| formula | space group | case | functional | remark | result | experiment |
|---|---|---|---|---|---|---|
| TaWMoS6 | P3m1 | N substituting for S (site 4 of 6), 1 in 24 | r2SCAN+D3(BJ) | - | a 3.212 Å; c 18.27 Å; ⟨d<sub>NN</sub>⟩ (dopant site, 3-fold coordination) 2.009 Å; relative change in volume per atom -0.925 % | - |
| ordered NiSi<sub>0.25</sub>Ge<sub>0.75</sub> | Pm | - | DFT-PBE | - | a 5.350 Å; unit-cell parameter b 3.444 Å; c 5.798 Å; lattice parameter β (conventional cell) 90.00 deg | - |
| eta-AuSn4 | Ccce | (001) surface, 6.5 Å film | optB88-vdW | doubtful: it includes the strain energy of another functional's geometry | E<sub>surf</sub> 0.5 J m⁻² | - |
| K4ZnP2 | R-3m | - | RPBE | doubtful: it includes the strain energy of another functional's geometry | formation energy -0.4 eV/atom | - |
| (11-20)-oriented GaInPSb surface | P3m1 | 8.4 Å thick film | DFT-PBEsol | - | conduction band minimum below the vacuum level 3.9 eV | - |
| MnRh | - | (110) film, about 8 Å thick, with Re for the outermost Mn | DFT-PBEsol | - | electron work function 5.2 eV | - |
| 2H-aluminium nitride | - | Ge substitutional on Al, 1-in-24 replacement | vdW-DF-cx | - | net μ<sub>spin</sub> per cell 0.926 μ_B; largest atomic spin magnetic moment 0.223 μ_B | - |
| rock-salt NaF | Fm-3m | - | DFT-PBEsol | - | mean high-frequency relative permittivity 1.884; orientationally averaged refractive index in the long-wavelength limit 1.373; double refraction (n<sub>e</sub> − n<sub>o</sub>) 0.000 | electronic permittivity 1.7 (from n squared), refractive index 1.34 (average index) |
| NbTiZr<sub>2</sub>HfN<sub>5</sub> | Imm2 | - | revTPSS | doubtful: it includes the strain energy of another functional's geometry | formation energy -1.7 eV/atom | - |
| (110)-oriented B2 rubidium bromide surface | - | 17.3 Å thick film | DFT (LDA) | - | E<sub>vac</sub> − E<sub>VBM</sub> 5.4 eV | - |
| YInO<sub>3</sub> (yttrium indate) | Pm | - | DFT (r2SCAN) | - | average nearest-neighbor distance around Y (CN = 6) 2.322 Å; average nearest-neighbor distance around In (CN = 6) 2.251 Å | - |
| Al4Te2SeS | - | sheet | DFT-PBEsol | - | a 3.848 Å; unit-cell parameter b 6.658 Å; average nearest-neighbor distance ⟨d<sub>NN</sub>⟩ 2.501 Å; thickness between the outermost atoms 5.077 Å; average nearest-neighbor distance around Al (CN = 4) 2.542 Å | - |
| 2H-stannic sulfide | P-3m1 | nanosheet, 4 ML | PBE+D3(BJ) | - | hole eff. mass (directional harmonic avg.) 1.948 m₀ | - |
| LiSrIn3P4 | P-43m | Cd substituting for In, 16.7% Cd | DFT-PBE | - | calculated maximum gap around the Fermi energy 0.476 eV; calculated energy of the lowest unoccupied state relative to the highest occupied state 0.000 eV | - |
| TiSi<sub>2</sub>O<sub>6</sub> | C222 | Ta substitutional on Ti, 1-in-4 replacement | DFT-PBEsol | - | calculated maximum gap around the Fermi energy 3.406 eV; calculated energy of the lowest unoccupied state relative to the highest occupied state 0.788 eV | - |
| (001)-oriented IrBa<sub>2</sub>O<sub>4</sub> surface | I4/mmm | 13.1 Å thick film | DFT (LDA) | - | electronic DOS in a window of about ±0.2 eV centered on the Fermi energy 0.480 states/eV per atom | - |